Calculated properties

- Li2TeO4 (P4122), holes: HSE06 + SOC (remark: The holes are so heavy that they may hop rather than move in bands, which the calculation assumes) Seebeck coefficient at 300 K (doping 1e+18 per cm³) 762 μV/K, Seebeck coefficient at 300 K (doping 1e+19 per cm³) 563 μV/K, Seebeck coefficient at 300 K (doping 1e+20 per cm³) 366 μV/K, Seebeck coefficient at 300 K (doping 1e+21 per cm³) 176 μV/K
- SmCrS$_{3}$ (#62), evaluated at temperature T = 300 K: r²SCAN frequency below which heat is carried in 100 nm grains (50%) 83 cm-1, frequency below which heat is carried in 100 nm grains (90%) 232 cm-1
- anti-NiAs-type RhB: r²SCAN + SOC (remark: The undoped crystal's own electrons and holes change the coefficient by 10 μV/K or more up to 10²¹ per cm³ at 300 K, up to 10²¹ at 600 K and up to 10²¹ at 900 K, and the second set's often at heavier doping and lower temperature too. Those values hang on the overlap, and on giving electrons and holes the same relaxation time. r2SCAN can close a real gap. HSE06 gives these bands no gap) undoped carriers of each sign (300 K) 3e+21 per cm³, undoped carriers of each sign (600 K) 3e+21 per cm³, undoped carriers of each sign (900 K) 3.1e+21 per cm³
- C15 YFe$_{2}$ (#227): r²SCAN rms displacement along one axis at 298 K (Y) 0.083 Å, rms displacement along one axis at 298 K (Fe) 0.087 Å